Computed values

When the monoclinic-phase (P21/c) ZrO<sub>2</sub> (001) capacitor with shorted O-terminated IrO<sub>2</sub>(100) top and bottom electrodes (8 cation planes thick, clamped to the polar phase's lattice, twofold axis a along the polar phase's long axis, rutile IrO2 strained to fit the film, single domain) is calculated with r²SCAN+rVV10 (remark: not checked against measurements; an electrode reconstructed; an electrode reconstructed in the reference capacitor; an interface reacted in the reference capacitor; the film didn't stay polar in the reference capacitor), the energy relative to the same capacitor with a film that started polar is 44 meV per formula unit.